the reaction Mo(C₂H₅)Br₃* + H* → MoBr₃* + C₂H₆* on the Mo(110) surface was studied in harmonic transition-state theory on r2SCAN+rVV10//rev-vdW-DF2 (remark: the same calculation in rev-vdW-DF2 missed its lab check on barriers; a reactant or product has no intact minimum; further bonds break past the saddle), where its log10 of the forward reaction rate per site in s⁻¹ at unit coverages and 200 °C equals 1.7, its log10 of the forward reaction rate per site in s⁻¹ at unit coverages and 300 °C equals 3.8 and its log10 of the forward reaction rate per site in s⁻¹ at unit coverages and 400 °C equals 5.2. Within harmonic transition-state theory on rev-vdW-DF2, CO₂(a) → CO(a) + O(a) on IrAl(110)-Al/Ir (remark: this method missed its lab check on barriers) is found to have a log10 of the rate constant of the forward reaction in s⁻¹ at 200 °C of 11.5, a log10 of the rate constant of the forward reaction in s⁻¹ at 300 °C of 11.9, a log10 of the rate constant of the forward reaction in s⁻¹ at 400 °C of 12.2, a common logarithm of the rate constant of the back reaction in s⁻¹ per site, at 300 °C and unit coverages of -0.6 and a common logarithm of the reaction probability per molecule striking the surface from the gas at 300 °C of -0.7.